Simulation summary

With r2SCAN on HSE06 geometries, we obtain for a fluorine interstitial defect complexed with a scandium-for-silicon substitution in 4H-SiC (4H polytype, charge -1, spin 1/2, on the quasi-cubic site of Si, about C1 symmetry, nucleus: Si with 4 C at 1.87 to 1.91 Å, 1.89 Å from the atom with the most spin) (remark: this charge is never the stable one) a Voronoi atomic spin population ρ of -0.002 electrons.

Calculations on Y on Al's site next to Zr on Al's site in wurtzite AlN in P63mc (charge -1, spin 1, about Cs symmetry, nucleus: Zr with 5 N at 2.10 to 2.79 Å, part of the defect and with the most spin) with PBEsol on HSE06 geometries (remark: hardly checked against measurements for such a metal; sensitive to the k-mesh; the orbital term is left out, and may be large; the isotropic part lacks core polarization) yield a ⁹¹Zr dipolar hyperfine term T (A∥ = a_iso + 2T) of -7.50 MHz.

With r2SCAN, we obtain for an O atom (bonded to 3 Ga; 2.85 Å from the defect) at an O vacancy holding one H (charge +1; as H on metal; the missing O was bonded to 2 Ga and 1 Zn; nearest metals Ga at 1.8 Å, Zn at 2.1 Å, Ga at 2.8 Å, Zn at 2.9 Å and Ga at 3.2 Å) in a-GaZnO (Ga:Zn = 1:1) (remark: such values missed their lab check; a learned potential made the glass) a C_Q(¹⁷O) of 5.53 MHz and a quadrupolar asymmetry parameter ηQ of 0.18.

With LAK on r2SCAN geometries, we obtain for an O atom (of a hydroxyl; neighbours Zn at 2.10 Å (which has 3 O), In at 2.30 Å (6 O), In at 2.36 Å (6 O); H at 0.981 Å; 0.98 Å from the defect) at interstitial H (charge -1; as a hydroxyl; nearest metals In at 2.6 Å, Zn at 2.8 Å, In at 2.8 Å, In at 2.9 Å and In at 3.0 Å) in a-In–Ga–Zn–O with cation ratio In:Ga:Zn = 3:1:1 (remark: such values missed their lab check; a learned potential made the glass; it may ionize in a larger cell; metals trap two of the electrons, and in HSE06 such forms are almost never as stable as charge +1; includes a lasting rearrangement of the glass) a C_Q(¹⁷O) of -5.93 MHz and a quadrupolar asymmetry parameter ηQ of 0.28.

With r2SCAN+rVV10//rev-vdW-DF2, we obtain for Si3H8* → SiH3SiH2SiH2* + H* over Si-terminated CoSi2(111) in the presence of 0.7 iPr-DAD per nm² (1.49 nm² cell, iPr-dad: 1,4-diisopropyl-1,4-diazabutadiene) (remark: not checked against measurements; an adsorbed state may be short-lived) a ΔE_rxn (species adsorbed separately) of -1.34 eV.

Calculations on HfO2 in the tetragonal P42/nmc phase with 6.25% barium and 6.25% tungsten substitution on the cation sublattice (zero stress, one Hf28Ba2W2O64 special quasirandom structure (SQS)) with r2SCAN (remark: not checked against measurements; the tetragonal cell is distorted, and is tetragonal only on average) yield an ε∞ (mean) of 4.76.

Calculations on an O atom (bonded to 1 In, 1 Ga and 1 Zn; 3.51 Å from the defect) at interstitial H (charge -1; as H on metal; nearest metals Ga at 1.7 Å, Zn at 1.8 Å, Ga at 2.7 Å, Ga at 3.1 Å and In at 3.2 Å) in a-In–Ga–Zn–O with cation ratio In:Ga:Zn = 2:3:1 with r2SCAN (remark: not checked against measurements; a learned potential made the glass; usually not the lowest form at this charge; without the cell's charged background, about 0.2 eV higher per unit of positive charge; with the core hole its sign may differ) yield an initial-state O 1s core-level shift (CLS) from the mean O binding energy in the defect-free film of -0.21 eV and a defect-induced initial-state shift in the O 1s binding energy of the same atom of -0.05 eV.

With transition-state theory on rev-vdW-DF2//r2SCAN+rVV10, we obtain for the reaction CH2* → CH* + H* (decomposition of an adsorbed fragment; the group's H moves to a surface Si atom that is two bonds from its site) bridging the two atoms of one dimer (Si and Si) on otherwise clean silicon (001)-(2×1) surface (2.36 nm² supercell) (remark: r2SCAN+rVV10 missed its lab check on barriers) a log10(k/s⁻¹) at 400 °C of -1.1, a log10(k/s⁻¹) at 600 °C of 2.2, a log10(k/s⁻¹) at 800 °C of 4.3 and a log10(k/s⁻¹) at 1000 °C of 5.7.

With detailed balance with unit sticking on rev-vdW-DF2, we obtain for CH3F/Rh(100) (remark: this method missed its lab check on binding energies) a log10 of the desorption rate constant in s⁻¹ at 200 °C of 12.1, a log10 of the desorption rate constant in s⁻¹ at 300 °C of 12.3 and a log10 of the desorption rate constant in s⁻¹ at 400 °C of 12.5.

With DD-r2SCAN, we obtain for a silicon vacancy defect complexed with a zirconium-for-silicon substitution in alpha-quartz SiO2 (M_tot = 1 μ_B at q = +1, M_tot = 0 μ_B at q = 0) a charge-state transition level (0/+1) referenced to the VBM of 2.84 eV and a charge-state transition level (0/+1) under the CBM of 7.74 eV.

With r2SCAN, we obtain for a nitrogen vacancy defect complexed with a titanium-for-silicon substitution in beta-Si3N4 (on N bonded to 3 Si at 1.73 Å on average, magnetization 0 μB per cell at charge -1 and 1 μB per cell at charge -2, not the lowest-energy form at charge -2) (remark: such barriers missed their lab check, and real ones can be far lower) a classical e⁻ capture barrier (CCD curve crossing, q_initial = -1) of 0.21 eV and a Marcus barrier for electron capture in charge state -1 of 0.21 eV.

Calculations on an ordered alloy with B on 1 of 8 Ga sites in GaAs in F-43m (neutral Ga7BAs8 cell of symmetry F-43m, in tension along [111], other stresses relaxed) with r2SCAN (remark: the structure may change to another form before the highest stress) yield a separation of the boron–arsenic neighbours most extended by the load at 22.5% applied tensile strain of 3.918 Å.

Calculations on a germanium-for-zirconium substitution complexed with a fluorine-for-oxygen substitution in monoclinic ZrO2 (charge 0, spin 1/2, on the O site with 3 Zr at a mean 2.09 Å, about C1 symmetry, nucleus: Zr with 7 O at 2.06 to 2.28 Å, 3.74 Å from the atom with the most spin) with PBEsol on HSE06 geometries (remark: this charge is never the stable one; the isotropic part is numerically unsure by about 3 MHz; the isotropic part lacks core polarization) yield an isotropic ⁹¹Zr HFCC of -4.46 MHz.

With r2SCAN+rVV10, we obtain for a capacitor at V = 0 (film: wurtzite Al0.67Sc0.33N (0001), both electrodes: TiN (111) with Ti termination) (8 cation planes thick, ordered alloy with zigzag chains of the rarer cation, rock-salt TiN strained to fit the film, single domain, with Ga in place of all the outermost cations at its top interface, at the bottom electrode) (remark: this method missed its lab check; the electrode is strained by up to 5.6%; an interface reacted; carriers spilled into the film in r2SCAN+rVV10, so barriers and fields reflect a pinned band edge, not the interface; includes any change in the interface's bonding) an n-type Schottky barrier for P away from the electrode relative to P toward it of -1.36 eV and an effective screening length of the metal–ferroelectric interface of -0.052 Å.

With ωB97M-V//ωB97X-D3(BJ), we obtain for MoBr4 + SiCl4 → MoBr3Cl + SiBrCl3 (gas-phase ligand exchange) a κ_Eck at 100 °C for the highest-lying TS of 1, a κ_Eck at 200 °C for the highest-lying TS of 1, a κ_Eck at 300 °C for the highest-lying TS of 1 and a κ_Eck at 400 °C for the highest-lying TS of 1.

Calculations on the gas-phase dissociative electron attachment e⁻ + Sn(OEt)4 → Sn(OEt)3 + OEt⁻ with PBE0-D3(BJ)//ωB97X-D3(BJ) (remark: not checked against measurements) yield a minimum energy thermochemically required for the reaction at 0 K of 1.48 eV.

With TASK, we obtain for missing O atom with N added, near the boundary of amorphous SiO2 on amorphous InGaZnO4 (1.2 Å into the a-InGaZnO4 from interface 2) (remark: one site in one model; the glass itself may hold the carrier; the defect moves or rebonds away from this site; includes a wider rearrangement of the stack; an unsure charge correction; the same calculation in HSE06 missed its lab check) a thermodynamic charge-state transition energy (+5/+4) measured from the valence band top of amorphous InGaZnO4 of 0.61 eV.

With r2SCAN+rVV10, we obtain for Au adatom on a freestanding BiOCl monolayer (remark: a shallow level, mostly set by the cell's size; depends on the cell's size; the same atoms are lower as another defect; one charge is never the lowest in HSE06 (negative U); such values missed their lab check) a charge-state transition level (0/+1) referenced to the VBM of 3.06 eV, a charge-state transition level (0/+1) under the CBM of 0.14 eV and a vacuum-referenced (+1/0) charge transition level of -4.65 eV.

Calculations on an O atom (bonded to 1 In and 2 Ga; 1.76 Å from the defect) at interstitial H (charge +1; as a hydroxyl; nearest metals Ga at 2.5 Å, In at 2.6 Å, Ga at 2.6 Å, Ga at 2.7 Å and In at 2.8 Å) in a-InGaO (In:Ga = 1:5) with LAK on r2SCAN geometries (remark: such values missed their lab check; a learned potential made the glass) yield a C_Q(¹⁷O) of 4.66 MHz.

With ωB97X-D3(BJ), we obtain for gas-phase SnCl2 + (CH3)2NNH2 ⟶ Sn(CH3N(CH3)NH)Cl + HCl a ΔrS(298 K, 1 bar) of -29.4 J/(mol K) and a zero-point energy correction to the reaction enthalpy of -13.7 kJ/mol.

Calculations on a silicon-for-hafnium substitution complexed with a carbon-for-oxygen substitution in m-HfO2 (O site in a shell of 3 Hf, mean radius 2.08 Å, charge states +3 and +2 with net moments of 1 μB and 0 μB respectively) with HSE06 + one-dimensional multiphonon theory (remark: it has rearranged away from the named sites; the host also self-traps holes; the repulsion is overstated; such values missed their lab check badly, and real capture can be far faster) yield a hole capture cross section by direct multiphonon emission at 300 K for the defect in charge state +2 of 3e-23 cm², a hole capture cross section by direct multiphonon emission at 450 K for the defect in charge state +2 of 5.7e-22 cm², a hole capture coefficient Cp at 300 K by direct multiphonon capture, initial charge state +2 of 2e-16 cm³/s and an activation energy of the hole capture cross section near 300 K for charge state +2 of 0.19 eV.

Calculations on amorphous-phase Ru30Al45N25 (static configuration from a melt quench) with PBEsol + Kubo-Greenwood (remark: the same calculation in r2SCAN missed its lab check on glasses; the true value may be far higher, owing to localization; its elements have begun to separate, so it may depend on the cell's size; not fully relaxed; a learned potential made the glass) yield a resistivity at 0 K of 421 μΩ·cm.

Calculations on the ligand transfer Cl* + Al(CH3)3 → CH3* + AlCl(CH3)2, which hands CH3 to a top Ga atom (originally bonded to 3 N and 2 Cl) on GaN(0001), with three Cl for every four top Ga atoms (1.05 nm² cell) with r2SCAN+rVV10 (remark: the polar slab has an unscreened field; the saddle may be that of another motion) yield a zero-point energy correction to the activation barrier, measured from the initial state of the path of 0.04 eV and a ΔZPE of the transition state relative to the separated reactants of 0.05 eV.

Calculations on ZrS2 under HfSSe (S-Hf-Se from the bottom), AbC CaB-stacked bilayer (registry given bottom first, anions in caps, strained to a shared lattice constant a) with rev-vdW-DF2 (remark: not checked against measurements; sensitive to the choice of valence shells) yield an energy difference ΔE from the AbC AbC configuration of 75.27 meV per unit cell and an interlayer distance between facing atomic planes of 3.466 Å.